DFT results

Crystal & Symmetry & System & Method & Remark & E$_f$ [eV/atom] \\
\hline
Sn$_5$PbSe$_8$ & C2/m, no. 12 & - & PET-MAD-S 1.6 (machine-learned potential) & doubtful: it includes the strain energy of another functional's geometry & -0.41 \\
Mn$_3$NbFe$_2$ & P4/mmm, no. 123 & - & r2SCAN+rVV10 & - & 0.14 \\
LaY$_2$ScP$_4$ & Imma, no. 74 & Imma order with 62% unlike pairs & DFT (r2SCAN) & - & -1.75 \\
TiNiPtAl & F-43m & - & rev-vdW-DF2 & doubtful: it includes the strain energy of another functional's geometry & -0.81 \\
Au$_2$ZnGa$_3$ & Pn-3m, no. 224 & - & PBEsol+D3(BJ) & doubtful: it includes the strain energy of another functional's geometry & -0.17 \\
BaSnO$_2$Br$_2$ & P4mm, no. 99 & - & rev-vdW-DF2 & - & -1.75 \\
NbMn$_4$Mo$_5$ & P4/mmm, no. 123 & - & DFT (r2SCAN) & doubtful & 0.17 \\
Sc2CS & R-3m & - & DFT (r2SCAN) & - & -1.59 \\
Ag$_2$HgSiSeTe$_3$ & Cm, no. 8 & - & DFT (PBEsol) & - & -0.10 \\
Pt$_3$ZrTeSe$_7$ & P3m1, no. 156 & - & MS1 & doubtful: it includes the strain energy of another functional's geometry & -0.64 \\
NbTiMoCo & P4mm, no. 99 & - & DFT (r2SCAN) & doubtful: it includes the strain energy of another functional's geometry & -0.10 \\
Zn5HgO6 & C2/m & - & DFT (PBEsol) & - & -1.13 \\
LaIrSbO$_6$ & P-31c, no. 163 & - & MS1 & doubtful: it includes the strain energy of another functional's geometry & -1.86 \\
FeAu$_8$ & I4/mmm, no. 139 & - & DFT (PBEsol) & - & 0.07 \\
ZrAgSi$_2$ & P4/nmm, no. 129 & - & hybrid DFT (HSE06) & - & -0.37 \\
TaMoNiAl & F-43m, no. 216 & - & PET-OMat-S (machine-learned potential) & - & -0.15 \\
Pt8AgAu & P2/m & - & optB86b-vdW & doubtful: it includes the strain energy of another functional's geometry & 0.00 \\
Sr$_2$AgO$_2$I & R-3m, no. 166 & - & SevenNet-l3i5 (machine-learned potential) & - & -1.91 \\
Ge$_2$Si$_3$C$_2$ & R3m, no. 160 & - & N12 & doubtful: it includes the strain energy of another functional's geometry & 0.40 \\
ZrPt6Ag & P4/mmm & - & PET-OMat-S (machine-learned potential) & - & -0.55 \\
Cd2Hg2STe3 & R3m & - & DFT (r2SCAN) & - & -0.36 \\
Ti$_3$Rh$_6$Fe$_2$Co & C2/m, no. 12 & - & DFT (PBEsol) & - & -0.49 \\
LiIn$_2$AsS$_2$ & I-4m2, no. 119 & - & optB88-vdW & - & -0.82 \\
InGa$_3$Al$_4$Se$_8$ & P3m1, no. 156 & - & rev-vdW-DF2 & - & -0.64 \\